BaSrAs4F16 in C2/m / r2SCAN+D3(BJ) (remark: doubtful: the cell and its end members may not have kept one structure) / ΔE_mix vs. C2/m BaAs2F8 and C2/m SrAs2F8 8.635 meV atom⁻¹